DFT results

[ωB97M-V//ωB97X-D3(BJ)] gas-phase dissociation Pt(CO)2(SMe2)⁺ → Pt(CO)(SMe2)⁺ + CO (remark: not checked against measurements; far from the other functionals): D(0 K) = 1.02 eV
[ωB97M-V//ωB97X-D3(BJ)] SeOCl2⁻(g) → SeOCl(g) + Cl⁻(g) (remark: not checked against measurements): D(0 K) = 1.42 eV
[ωB97M-V//ωB97X-D3(BJ)] the gas-phase dissociation TaF4(OH)⁻ → TaF3(OH)⁻ + F (remark: not checked against measurements): D(0 K) = 5.41 eV
[ωB97M-V//ωB97X-D3(BJ)] gas-phase dissociation TaCpCl4⁻ → TaCl4 + Cp⁻ (remark: not checked against measurements): D(0 K) = 3.53 eV
[ωB97M-V//ωB97X-D3(BJ)] the gas-phase dissociation YH(vinyl)2⁻ → YH(vinyl)⁻ + C2H3 (remark: not checked against measurements): D(0 K) = 3.29 eV
[ωB97M-V//ωB97X-D3(BJ)] the gas-phase dissociation GeH(OH)3⁻ → GeH(OH)2⁻ + OH (remark: not checked against measurements; the ion is at best metastable): D(0 K) = 2.23 eV
[ωB97M-V//ωB97X-D3(BJ)] gas-phase dissociation Mo(CO)(CNMe)⁺ → Mo(CO)⁺ + CNMe, CNMe: methyl isocyanide (remark: not checked against measurements; unsure, as CCSD(T) disagrees): D(0 K) = 2.30 eV
[ωB97M-V//ωB97X-D3(BJ)] gas-phase dissociation Ir(CNMe)⁻ → Ir⁻ + CNMe, CNMe: methyl isocyanide (remark: not checked against measurements; unsure, as CCSD(T) disagrees; includes a large, rough spin-orbit shift): D(0 K) = 1.66 eV
[ωB97M-V//ωB97X-D3(BJ)] gas-phase dissociation Ru(dmae)2⁻ → Ru(dmae) + dmae⁻, dmae: 2-dimethylaminoethoxo (remark: not checked against measurements; a ground state's spin is unsure): D(0 K) = 3.61 eV
[ωB97M-V//ωB97X-D3(BJ)] gas-phase reaction Co(SiH3)(CO)2⁻ → Co(SiH3)(CO)⁻ + CO (remark: not checked against measurements; spin-contaminated): D(0 K) = 1.14 eV
[ωB97M-V//ωB97X-D3(BJ)] the gas-phase dissociation Et2O⁺ → CH3CH2OCH2⁺ + CH3, parent molecule: diethyl ether (remark: not checked against measurements): D(0 K) = 1.07 eV
[ωB97M-V//ωB97X-D3(BJ)] the gas-phase dissociation W(O)Me⁺ → WO⁺ + CH3 (remark: not checked against measurements): D(0 K) = 3.17 eV
[ωB97M-V//ωB97X-D3(BJ)] gas-phase reaction TaCl2I⁻ → TaCl2⁻ + I (remark: not checked against measurements; a ground state's spin is unsure): D(0 K) = 3.21 eV
[ωB97M-V//ωB97X-D3(BJ)] OCH2CF3⁻(g) → CF3CHO(g) + H⁻(g), parent molecule: 2,2,2-trifluoroethoxyl radical (remark: not checked against measurements): D(0 K) = 2.75 eV
[ωB97M-V//ωB97X-D3(BJ)] gas-phase dissociation AsMe⁺ → As⁺ + CH3 (remark: not checked against measurements; an atom's spin-orbit lowering may be too small): D(0 K) = 3.55 eV
[ωB97M-V//ωB97X-D3(BJ)] gas-phase dissociation tBuSH⁻ (in loosely held pieces) → CH3C(CH2)(CH3)SH⁻ (as loosely held pieces) + H, parent molecule: tert-butanethiol (remark: not checked against measurements; the ion is at best metastable): D(0 K) = 1.50 eV
[ωB97M-V//ωB97X-D3(BJ)] SOCl⁻(g) → SO(g) + Cl⁻(g) (remark: not checked against measurements; a ground state's spin is unsure): D(0 K) = 0.60 eV
[ωB97M-V//ωB97X-D3(BJ)] the gas-phase dissociation GeCl2I⁺ → GeCl2⁺ + I (remark: not checked against measurements): D(0 K) = 2.62 eV
[ωB97M-V//ωB97X-D3(BJ)] gas-phase dissociation Si2H5(NiPr2)⁺ → SiH3SiHN(CH(CH3)2)2⁺ + H, parent molecule: (diisopropylamino)disilane (remark: not checked against measurements): D(0 K) = 1.88 eV
[ωB97M-V//ωB97X-D3(BJ)] BCl3(PH3)⁻(g) → BCl2(PH3)(g) + Cl⁻(g) (remark: not checked against measurements): D(0 K) = 1.48 eV
[ωB97M-V//ωB97X-D3(BJ)] gas-phase dissociation SiMe3Et⁺ → SiMe2Et + CH3⁺ (remark: not checked against measurements): D(0 K) = 4.96 eV
[ωB97M-V//ωB97X-D3(BJ)] the gas-phase dissociation RuEt(CO)2⁺ → Ru(CO)2 + C2H5⁺ (remark: not checked against measurements): D(0 K) = 3.63 eV
[ωB97M-V//ωB97X-D3(BJ)] the gas-phase dissociation Mg(NH2)(OiPr)⁻ → Mg(OiPr)⁻ + NH2 (remark: not checked against measurements): D(0 K) = 2.53 eV
[ωB97M-V//ωB97X-D3(BJ)] gas-phase dissociation 1-C6H12⁺ → CH2CHCH2CH2CH2 + CH3⁺, parent molecule: 1-hexene (remark: not checked against measurements): D(0 K) = 4.37 eV
[ωB97M-V//ωB97X-D3(BJ)] MoO2I2⁻(g) → MoO2I(g) + I⁻(g) (remark: not checked against measurements): D(0 K) = 2.82 eV
[ωB97M-V//ωB97X-D3(BJ)] gas-phase dissociation SiHMeCl2⁺ → SiMeCl2 + H⁺ (remark: not checked against measurements): D(0 K) = 6.85 eV
[ωB97M-V//ωB97X-D3(BJ)] the gas-phase dissociation Ti(NH2)(NMe2)2⁻ → Ti(NMe2)2 + NH2⁻ (remark: not checked against measurements; a ground state's spin is unsure; the ion is at best metastable): D(0 K) = 3.44 eV
[ωB97M-V//ωB97X-D3(BJ)] gas-phase dissociation HfF4(NH3)⁺ (in loosely held pieces) → HfF3(NH3) + F⁺ (remark: not checked against measurements): D(0 K) = 13.96 eV
[ωB97M-V//ωB97X-D3(BJ)] F⁺ elimination from MoF(OH)⁺ in vacuum to yield Mo(OH) (remark: not checked against measurements): D(0 K) = 14.97 eV
[ωB97M-V//ωB97X-D3(BJ)] breakup of the free negative ion Ru(C6H6)⁻ into C6H6 and a singly charged ruthenium anion (remark: not checked against measurements; unsure, as CCSD(T) disagrees; an atom's spin-orbit lowering may be too small): D(0 K) = 1.22 eV
[ωB97M-V//ωB97X-D3(BJ)] gas-phase dissociation H2O2⁻ (rearranged) → HO2⁻ + H, parent molecule: hydrogen peroxide (remark: not checked against measurements): D(0 K) = 3.80 eV
[ωB97M-V//ωB97X-D3(BJ)] gas-phase dissociation Ru(allyl)(CO)⁺ → Ru(CO)⁺ + allyl (remark: not checked against measurements): D(0 K) = 3.28 eV